DFT results

When oxygen interstitial close to the amorphous Al2O3/amorphous InGa3Zn2O8 interface (2.9 Å from interface 2 in a-Al2O3, bonded to 4 Al for q = +2 and to 3 Al for q = -2) is calculated with HISS (remark: one site in one model; the same calculation in HSE06 missed its lab check), the thermodynamic transition level ε(0/-2) relative to the valence band maximum of amorphous InGa3Zn2O8 is 2.51 eV.
We ran HSE06 on O vacancy near the amorphous HfO2/amorphous InGa3Zn2O8 interface (d = 2.5 Å from interface 1 into a-InGa3Zn2O8, first shell 2 Ga / 1 In) (remark: one site in one model; the glass itself may hold the carrier; includes a wider rearrangement of the stack; a lower structure may be missing; this method missed its lab check) and found that its thermodynamic transition level ε(+2/0) relative to the valence band maximum of amorphous InGa3Zn2O8 is 2.78 eV, its (+2/0) charge transition level below the CBM of amorphous InGa3Zn2O8 is 0.08 eV, its thermodynamic transition level ε(+2/0) relative to the valence band maximum of amorphous HfO2 is 2.29 eV and its (+2/0) charge transition level below the CBM of amorphous HfO2 is 3.26 eV.